Computed values

Calculations on IrCp(CO)2 adsorbed on Si-terminated IrSi(011) (axes b < a < c) with rev-vdW-DF2 yield a d_min(Ir–Si), adsorbate Ir to surface Si of 2.35 Å, a shortest bond between an Ir atom of the adsorbate and an Ir atom of the surface of 2.88 Å, a d_min(C–Si), adsorbate C to surface Si of 1.90 Å, a d_min(C–Ir), adsorbate C to surface Ir of 2.02 Å, a r_max(Ir–C), adsorbate-internal bonds of 2.16 Å and a r_max(C–C), adsorbate-internal bonds of 1.52 Å.